First-principles data

the gas-phase dissociative ionization e⁻ + BH(NHMe)2 → BH(NHMe) + NHMe⁺ (rearranged) + 2 e⁻
functional: r2SCAN-D4//ωB97X-D3(BJ)
remark: not checked against measurements
thermochemical threshold energy at 0 K: 11.08 eV

V_O in amorphous In-Zn-O (In:Zn = 1:2 at. ratio), 156-atom model no. 4, EF = E_CBM, chemical potential from ½O₂
functional: DD-PBE0
remark: a learned potential made the glass; not checked against measurements
formation energy at the most stable site (charge +2): 1.99 eV
formation energy at the most stable site (charge 0): 2.48 eV

aqueous [Ga(C4H3O6)(H2O)3], octahedral, singlet, ligand bound by 1 alcohol O and 2 carboxyl O, protonated at alcohol O; ligand, in any protonation state: L-tartrate
functional: B3LYP-D4/C-PCM with 12 explicit outer waters
mean bond length from Ga to the ligand's alcohol O: 1.912 Å
mean bond length from Ga to the ligand's carboxyl O: 2.035 Å
mean bond length from Ga to water: 2.000 Å
number of hydrogen bonds donated to the outer waters: 5
number of hydrogen bonds accepted from the outer waters: 5

amorphous In-Ga oxide (In:Ga = 3:1), In atom (bonded to 6 O; 3.41 Å from the defect) at an O vacancy holding one H (charge -1; as H on metal; the missing O was bonded to 2 In and 1 Ga; nearest metals In at 2.0 Å, In at 2.0 Å, In at 3.4 Å, In at 3.4 Å and In at 3.5 Å)
functional: DFT-r2SCAN
remark: such values missed their lab check, which had only other elements; a learned potential made the glass; metals trap two of the electrons, and in HSE06 such forms are almost never as stable as charge +1
quadrupole coupling C_Q of ¹¹⁵In: 319 MHz
field-gradient asymmetry η: 0.35

Ir(111), with a quarter layer of O in fcc hollows (2×2), B atom (bonded to 3 F, and to O of the surface) of intact adsorbed BF3, coverage 0.98 per nm²
functional: r2SCAN+rVV10
remark: a bond of the surface opens
shortest bond length B-F: 1.35 Å
longest bond length B-F: 1.52 Å
bond length B-O (to the surface): 1.50 Å
height above the adsorbate-free surface's top heavy atom: 1.5 Å

CH₂NH/C54-TiSi₂(131) (Si/Ti-terminated, axis convention a < b < c)
functional: detailed balance with unit sticking on optB88-vdW//rev-vdW-DF2
remark: the same calculation in rev-vdW-DF2 missed its lab check on binding energies
log10 of the desorption rate constant in s⁻¹ (200 °C): -4.9
log10 of the desorption rate constant in s⁻¹ (300 °C): -0.9
log10 of the desorption rate constant in s⁻¹ (400 °C): 1.9

Hf-O bond breaking by aqueous H₂O₂ in the HfF₃-OSi(OH)₃ cluster model of Hf silicate without splitting the etchant's O-O bond, 3 extra explicit H2O, [etchant] = 1 M, incoming ligand coordinates to the metal first
functional: ωB97M-V/C-PCM//B3LYP-D4
remark: this method missed its lab check; the change with temperature is unreliable; the metal has fewer neighbors than in many solids, so may react far more easily than its film; the metal may hold too few waters; ωB97M-V's barriers on metals are below measured ones; forms with a further bridge, which can be much lower, were left out
log10 of the Eyring rate per bond in s⁻¹ (80 °C, 1 mol/L of etchant): 1.8

gas-phase ligand-exchange reaction In(CH₃)₃ + SiH₂Cl₂ → InH(CH₃)₂ + SiHCl₂CH₃
functional: transition-state theory with Eckart tunneling on ωB97M-V//ωB97X-D3(BJ)
remark: not checked against measurements
log10 of the rate constant in cm³ molecule⁻¹ s⁻¹ (100 °C, high-pressure limit): -27.4
log10 of the rate constant in cm³ molecule⁻¹ s⁻¹ (200 °C, high-pressure limit): -25.0
log10 of the rate constant in cm³ molecule⁻¹ s⁻¹ (300 °C, high-pressure limit): -23.3
log10 of the rate constant in cm³ molecule⁻¹ s⁻¹ (400 °C, high-pressure limit): -22.2

bare TiN(100), Ru atom (in O3Ru; bonded to 3 O, and to N of the surface) of the adsorbed product of the step RuO4 → RuO3* + O*, coverage 0.86 per nm²
functional: r2SCAN on r2SCAN+rVV10 geometries
remark: may be in another magnetic state; the product may have lower forms
Bader charge of Ru (ground state): 1.00 e
Bader charge of Ru (with the core hole, counting its charge): 0.66 e
adsorbate's gain of Bader electrons with the core hole (which overstates the charge transfer): 1.17

otherwise hydrogen-terminated Si(110) surface, band of the rock of SiH3 bonded to Si (2 modes per cell) at the reacting site before the step SiH3* → SiH* + H2(g) (at two bonded surface atoms (Si-SiH3 and Si-H)), cell area 1.3 nm²
functional: r2SCAN+rVV10
remark: not checked against measurements; this method's intensities are noisy on Si and Ge, and weak ones by twofold or more
infrared intensity (per cell, field normal to the surface): 0.9 km/mol

amorphous Al₂O₃ with 7.2 OH/nm², butyl(dimethylamino)dimethylsilane adsorbed, 2.22 nm² supercell
functional: transition-state theory on r2SCAN+rVV10
remark: not checked against measurements; one patch of a glass that a learned potential made; the slab has a lower form
Arrhenius activation energy of molecular desorption (250 °C): 1.26 eV
log10 of the prefactor of molecular desorption in s⁻¹ (250 °C): 21.0
log10 of the rate constant of molecular desorption in s⁻¹ (150 °C): 6.0
log10 of the rate constant of molecular desorption in s⁻¹ (250 °C): 8.9
log10 of the rate constant of molecular desorption in s⁻¹ (350 °C): 10.8
log10 of the rate constant of molecular desorption in s⁻¹ (450 °C): 12.2

CF2 adsorbed on a free monolayer of MoS2, coverage 0.72 per nm², intact
functional: ωB97M-V//r2SCAN+rVV10
remark: not checked against measurements
adsorption energy (negative if bound): -0.16 eV